DFT results

Calculations on the (001) surface of LiCrGe2O6 (space group C2/c) (10.2 Å film) with DFT (PBEsol) yield a magnetic moment of 0.30 Bohr magnetons per atom.

Calculations on a (1 0 1)-oriented surface of tetragonal FeRh5Ga4 (space group P4/mmm) (11.7 Å thin film) with DFT (r2SCAN) yield a magnetic moment of 0.42 Bohr magnetons per atom.

With DFT (r2SCAN), we obtain for hexagonal Co12Cu3Pd (space group P-6m2) a magnetic moment of 1.38 Bohr magnetons per atom.

With DFT (PBEsol), we obtain for the (110) surface of Heusler Co2MnGa (space group Fm-3m) (4.0 Å film) a magnetic moment of 1.30 Bohr magnetons per atom.

Calculations on a (11-20)-oriented surface of rhombohedral Pt3Ni (space group R-3m) (8.2 Å thin film) with hybrid DFT (HSE06) yield a magnetic moment of 0.65 Bohr magnetons per atom.

With DFT-LDA, we obtain for a (1 0 0)-oriented surface of orthorhombic Fe2NiB (space group Pnma) (7.9 Å thin film) a magnetic moment of 1.11 Bohr magnetons per atom.

With vdW-DF, we obtain for tetragonal ScFeGe (space group I4/mmm) a magnetic moment of 0.07 Bohr magnetons per atom.

Calculations on a (3 1 1)-oriented surface of L12 Ni3In (5.6 Å thin film) with DFT (PBEsol) yield a magnetic moment of 0.21 Bohr magnetons per atom.

Calculations on a (0 1 0)-oriented surface of orthorhombic Mn6Ga5Al (space group Cmmm) (17.1 Å thin film) with DFT (r2SCAN) yield a magnetic moment of 1.55 Bohr magnetons per atom.

With DFT-LDA, we obtain for a sheet of PuOI (space group P4/nmm) (2 layers) a magnetic moment of 1.67 Bohr magnetons per atom.

Calculations on cubic Mn3CoSi (space group P213) with DFT (PBEsol) yield a magnetic moment of 0.72 Bohr magnetons per atom.

With HSE12s, we obtain for a (010)-oriented film of Hf4O (ca. 14 Å thick, outermost hafnium exchanged for titanium) a magnetic moment of 0.31 Bohr magnetons per atom.